Simulation summary

Compound, Symmetry, System, Theory, Remark, Result
an extra Ni atom in amorphous GeSe, -, "charge +2, Fermi level at mid-gap, mean over cells' lowest sites", DD-PBE0 on r2SCAN geometries, not checked against measurements; a learned potential made the glass, solution energy relative to a free Ni atom -4.02 eV
AlSb, F-43m, Rh on Al's site, G0W0 from r2SCAN + r2SCAN+rVV10 relaxation energies, "spin-orbit coupling matters here, and is left out; less sure for a partly filled d or f shell; a charge may not be stable; not converged with the cell's size; not checked against measurements", charge-state transition level (2+/+) referenced to the VBM 0.09 eV
OH-terminated α-cristobalite SiO2(101) with 4.9 single Si-OH groups per nm², -, "band of the S-H stretch of SH bonded to Hf (one mode per cell) at the reacting site after the step O-HfBr3* + H2S → O-HfBr2(SH)* + HBr (earlier: HfBr4 binds at O-H and loses Br as HBr), cell area 1.6 nm²", rev-vdW-DF2, the product may have lower forms, avg. bond length (stretching bonds) 1.357 Å
a-InGaZnO (In:Ga:Zn = 2:3:1), -, "O atom (bonded to 1 In and 2 Ga; 3.58 Å from the defect) at interstitial H (charge -1; as a hydroxyl; nearest metals Ga at 2.4 Å, Ga at 2.5 Å, In at 2.6 Å, Ga at 2.7 Å and In at 2.9 Å)", HSE06 on r2SCAN geometries, "such values missed their lab check; a learned potential made the glass; it may ionize in a larger cell; metals trap two of the electrons, and in HSE06 such forms are almost never as stable as charge +1", ¹⁷O quadrupole coupling constant (C_Q) 4.58 MHz
a-InGaZnO (In:Ga:Zn = 2:1:3), -, "O atom (bonded to 1 In, 1 Ga and 2 Zn; 2.82 Å from the defect) at an O vacancy holding one H (charge -1; as H on metal; the missing O was bonded to 2 In and 1 Ga; nearest metals Ga at 2.0 Å, In at 2.4 Å, In at 2.4 Å, Zn at 3.1 Å and Ga at 3.1 Å)", DFT (r2SCAN), "such values missed their lab check; a learned potential made the glass; it may ionize in a larger cell; metals trap two of the electrons, and in HSE06 such forms are almost never as stable as charge +1; includes a lasting rearrangement of the glass", ¹⁷O quadrupole coupling constant (C_Q) -2.39 MHz; quadrupolar asymmetry 0.82
Ta2AlC, P63/mmc, Ti-for-Ta substitution, RPBE on r2SCAN geometries, not checked against measurements, solution energy of Ti relative to bulk Ti and bulk Ta -0.65 eV
O vacancy plus 2 H close to the interface between SiO2 and 4H-polytype SiC(11-20), -, "in the amorphous SiO2, 0.6 Å away from interface 1", hybrid DFT (HSE06), one site in one model; the passivant doesn't stay bonded at the defect; the defect moves or rebonds away from this site; not checked against measurements, "total energy gain from adding 2 free H atoms, charge state +1 throughout 6.87 eV; binding energy (positive if bound) relative to 2 free H atoms (Fermi level at the VBM of 4H-SiC) 6.87 eV"
w-InN, -, "Sr-for-In substitution, chemical potentials referenced to the elemental phases", hybrid DFT (HSE06), an unsure finite-size correction; not checked against measurements, "formation energy with the Fermi level at midgap 0.91 eV; energetically most favorable charge state, Fermi level halfway between VBM and CBM 0.00 e; E_f(q = 0, EF = E_VBM) 0.91 eV; E_f(q = -1, EF = E_VBM) 1.26 eV"
gaseous ScCpH, -, name: (cyclopentadienyl)hydridoscandium, ωB97M-V//ωB97X-D3(BJ), not checked against measurements, IP_ad 5.91 eV
reaction Ni(acac)2(g) + 3 SiH2I2(g) → NiSi(s) + 2 SiI3OC(CH3)(CHC(CH3)(O))(g) + 3 H2(g), -, acac: acetylacetonate, r2SCAN+rVV10//rev-vdW-DF2, "this method missed its lab check, putting depositions too far uphill", ΔEel for the reaction -2.36 eV; reaction Gibbs energy at 200 °C with all gaseous species at partial pressures of 1 bar -2.55 eV; reaction Gibbs energy at 300 °C with all gaseous species at partial pressures of 1 bar -2.58 eV; reaction Gibbs energy at 400 °C with all gaseous species at partial pressures of 1 bar -2.61 eV
reaction HBr + Cd(OH)(SH)(H2O)2 → H2S + CdBr(OH)(H2O)2 in aqueous solution, -, "undissociated solutes at 1 mol L⁻¹ in pure water, no explicit solvent molecules", r2SCAN-D4/SMD//B3LYP-D4, checked against only a few measurements, change in Gibbs energy on reaction at 25 °C -62.3 kJ mol⁻¹
diamond-cubic Ge, Fd-3m, "Ga on Ge's site next to S on Ge's site, at the measured lattice, charge 0, spin 1/2, about C3v symmetry, nucleus: Ge with 4 Ge at 2.45 to 2.46 Å, 2.45 Å from the atom with the most spin, mean of 6 alike", DD-PBE0 on HSE06 geometries, the cell is far too small for this state; sensitive to the k-mesh; the isotropic part lacks core polarization, isotropic hyperfine coupling A_iso of the ⁷³Ge nucleus -8.20 MHz; b(⁷³Ge) (hyperfine tensor with A∥ = a + 2b) -0.37 MHz
O2* → 2 O* on CO-precovered Ir(111) (7.8 CO/nm²), -, surface cell area 1.03 nm², RPBE//rev-vdW-DF2, any barrier to entering the layer is left out, apparent activation energy relative to the gas-phase reactant -0.07 eV
"Si-Si bond rupture of Si(OH)F-Si under attack by HF2⁻ (with NH4⁺) in aqueous solution, on an edge of a ten-atom cage of silicon with H caps, as on a (100) face (cluster model)", -, "3 additional explicit water molecules, 1 M preassociated etchant, associative pathway", ωB97M-V/C-PCM//B3LYP-D4, "this method missed its lab check; in ωB97M-V/SMD it lies below a neighboring minimum, so is no barrier from that side", Gibbs energy ΔG of transition state 3 (involving 2 hydrogen transfers) at 25 °C referenced to the reactants at infinite separation 34.9 kJ mol⁻¹
transition state in the aqueous cleavage of the Si-C bond of Si(OH)2-CH2 in the ring Si(OH)2CH2(SiH2CH2) (a cluster model of SiC or SiCO) by water, -, "3 further explicit waters, in pure water, direct path with no adduct; at this point: Si-O forms, Si-C breaks and 4 H transfers", B3LYP-D4/C-PCM, -, Si–C distance to the leaving group 2.719 Å; unsigned wavenumber of the imaginary mode 202 cm^-1; length of the partially formed Si-O bond 1.708 Å; entering group–reaction centre–leaving group angle 177 deg
a-In-Ge-O (In:Ge = 5:1) containing an H_i defect, -, "charge +1, hydroxyl O bonded to In at 2.10 and 2.36 Å, next O at 2.27 Å from H", DFT (r2SCAN), a learned potential made the glass; this method's wavenumbers just missed their lab check, O-H stretching frequency in the harmonic approximation 3602 cm^-1; interatomic distance of the O–H bond 0.973 Å; QTAIM charge of H 0.57 e
GaSb, F-43m, "Mg_Ga at the Ga core of the 90° Shockley partial dislocation, Burgers vector 1/6⟨112⟩, line along ⟨110⟩, glide plane (111), core structure: glide set, with the double-period reconstruction, one defect per 17.3 Å of line", HSE06 on r2SCAN geometries, "not checked against measurements; includes the potential of a charged line, which depends on the cell; an electronic state is unsure", core-site defect level (+1/-1) above bulk Ev 0.30 eV
C diffusion along the coincidence interface of Cu(111) with Ti(0001), -, "matched at 4:3 surface cells, rotated by 30°, Ti strained by -0.6% and -0.6%", DFT (r2SCAN), this method missed its lab check; an idealized interface; the defect probably lies lower away from the interface, energy of the C interstitial relative to the lowest-energy C configuration there 0.00 eV
clean Rh(111), -, "C atom (bonded to H, 2 C and Ru; C-C 1.41 to 1.43 Å, C-Ru 2.27 Å; one of 5 alike) of intact adsorbed RuCp2, adsorbate coverage of 1.01 per nm²", PBEsol ΔSCF on r2SCAN+rVV10 geometries, "its lab check passed, but had no case like this; partly dissociated, with a bond stretched by over 18%; at best metastable, as a reacted form is lower", BE(C 1s) relative to the Fermi edge with single-line experimental calibration 284.54 eV
CNH adsorbate on Al/Cu-terminated θ-phase CuAl2(101), -, -, rev-vdW-DF2, -, "shortest interfacial C–Al bond, adsorbate C to surface Al 2.02 Å; shortest interfacial N–Al bond, adsorbate N to surface Al 1.91 Å; shortest interfacial N–Cu bond, adsorbate N to surface Cu 2.08 Å; carbon–nitrogen bond length in the adsorbate 1.47 Å; nitrogen–hydrogen bond length in the adsorbate 1.02 Å"
amorphous Si42C10O64 cell representing H-free SiOC with 9 at.% C, -, "reaction Si-O + HBr → Si-Br + H-O of one molecule with one Si-O bond, transition state of the attack on Si with 3 O and 1 C neighbours, at one 1.68 Å bond chosen for a low-lying TS, the departing O joined to 2 Si at 125° to the bond", r2SCAN+rVV10, the glass is a bond-switching model, Bader atomic charge Q of the attacked silicon centre 3.06 e; Bader charge of the leaving oxygen -1.54 e; Bader charge q of the Br from the incoming molecule -0.61 e; AIM charge on the hydrogen atom being transferred 0.58 e
"indium gallium oxide (amorphous, 1 In per 5 Ga)", -, "O atom (bonded to 3 Ga; to 1 In and 3 Ga without the defect; 2.95 Å from the defect) at an O vacancy with one H 4.1 Å away (charge +1; as H on metal; the missing O was bonded to 3 Ga; the metals nearest to the vacant site are Ga at 2.2 Å, Ga at 2.6 Å, Ga at 2.9 Å, Ga at 3.1 Å and Ga at 3.1 Å)", LAK on r2SCAN geometries, such values missed their lab check; a learned potential made the glass, ¹⁷O quadrupole coupling constant (C_Q) 4.04 MHz
interstitial F near the interface of amorphous HfO2 on amorphous InGaZn4O7, -, "0.4 Å into the amorphous InGaZn4O7 from interface 2, bonded to 2 Hf at charge +1, bonded to 1 Hf at charge -1", hybrid DFT (HSE06), one site in one model; the defect moves or rebonds away from this site; this method missed its lab check, "Fermi-contact term A_iso for O-17, atom of highest spin density, q = 0 -40.7 MHz"
amorphous In-Ga oxide (In:Ga = 1:1), -, "O atom (bonded to 2 In and 2 Ga; to 2 In and 1 Ga without the defect; 3.67 Å from the defect) at interstitial H (charge -1; as H on metal; nearest metals In at 1.8 Å, In at 2.2 Å, In at 2.5 Å, Ga at 3.0 Å and Ga at 3.2 Å)", LAK on r2SCAN geometries, such values missed their lab check; a learned potential made the glass; usually not the lowest form at this charge, ¹⁷O quadrupole coupling constant (C_Q) 2.90 MHz
the reactant complex of the gas-phase abstraction Rh(C2H4)2(acac) + Br → Rh(CH3C(O)CHC(CH2)O)(C2H4)2 + HBr, -, doublet; acac: acetylacetonate, PBE0-D3(BJ)//ωB97X-D3(BJ), not checked against measurements, "enthalpy minus the summed enthalpies of the isolated reactants, all at 298 K -138.0 kJ mol⁻¹"
"rearranged form of bare monoclinic HfO2(001), then modified (added HCl: 5.7 per nm²)", -, "recoil ejection of HfCl2 from the surface, kick along the outward normal to the group HfCl2 as a whole with ligands that it shared with its neighbours, which has 5 Hf-O and 1 Cl-Hf bonds to the surface and whose Hf lies 2.20 Å below the highest atom, 1.06 nm² cell at 0 K, one trajectory after a recoil of 10.75 eV", r2SCAN molecular dynamics, "may be off, as the trajectory didn't conserve energy well", potential energy change at 19.3 fs 1.47 eV; potential energy change at 38.8 fs 2.75 eV; potential energy change at 62.8 fs 4.63 eV; potential energy change at 92.03 fs 4.90 eV; potential energy change at 130.54 fs 7.09 eV; potential energy change at 196.28 fs 7.85 eV
Nb3Al, Pm-3n, "suspended 0.92 nm diameter [110]-oriented nanowire, wire stoichiometry Al7Nb21, 28 atoms in the 1D unit cell, temperature 300 K, axial current flow", RPBE on rescaled r2SCAN geometries, not checked against measurements; functionals differ widely on its moments, Sharvin conductance at a Fermi-level offset of -0.2 eV 1.65 G₀; Sharvin conductance at a Fermi-level offset of -0.1 eV 1.39 G₀; Sharvin conductance at a Fermi-level offset of +0.1 eV 0.976 G₀; Sharvin conductance at a Fermi-level offset of +0.2 eV 1.27 G₀
alpha-CaF2, -, "Y-for-Ca substitution paired with the H interstitial, charge 0, atom: Y with 1 H at 2.21 Å and 8 F at 2.28 to 2.40 Å, part of the defect", r2SCAN ΔSCF, "such values missed their lab check, which had only other elements", Y 3d core-level binding energy shift relative to substitutional Y on the Ca site in charge state +1 -1.27 eV; Y 3d initial-state CLS vs. Y_Ca (q = +1) -0.81 eV; final-state screening term in ΔEB(Y 3d) relative to Y_Ca(q = +1) -0.46 eV
amorphous HfO2 on monolayer WSe2, -, O atom (bonded to 3 Hf at 2.02 to 2.11 Å; 2.7 Å from the defect's centre; 4.5 Å into the amorphous HfO2 from the other interface) at interstitial H (charge +1; 6.7 Å into the amorphous HfO2 from the interface) in a stack, PBEsol ΔSCF on HSE06+D3(BJ) geometries, atoms' shifts narrowly missed their lab check; one small model of the interface; includes a wider rearrangement of the stack, "ΔBE (O 1s, same atom, with defect minus without) 0.44 eV; O 1s core-level shift in the initial-state approximation, with respect to the same atom in the absence of the defect 0.31 eV; screening part of the defect-induced O 1s core-level shift (same atom, with vs. without the defect) 0.13 eV"
monoclinic ZrO2, P21/c, "C on O's site, on the O site with 3 Zr neighbours at a mean 2.09 Å, net spin 1 μB at charge +3 and 2 μB at charge +2", hybrid DFT (HSE06), "it has rearranged away from the named sites; one charge is never the lowest (negative U); the spin is unsure; the carrier changes its orbital on the way; one vibration describes it poorly; from an extrapolated curve; such barriers missed their lab check, and real ones can be far lower", Marcus barrier for conduction-band electron capture by the +3 charge state 0.03 eV
"Mo(100) surface carrying 20.2 adsorbed hydrogen atoms per nm², with no termination before adsorption", -, 0.79 nm² surface cell, r2SCAN+rVV10, r2SCAN+rVV10's magnetism here may be an artefact, "⟨q_Bader⟩, added H, CN_Mo = 2 -0.38 e; d_H-Mo (avg.), added H bound to 2 Mo 1.852 Å"
LaCl3(10-10), -, "reaction La* + Cl* + C2H6(g) → La(C2H5)* + HCl(g) at a top La atom (originally bonded to 8 Cl), 1.96 nm² surface cell", HSE06-D3(BJ)//r2SCAN+rVV10, not checked against measurements, reaction energy ΔE for taking up the ligand 2.86 eV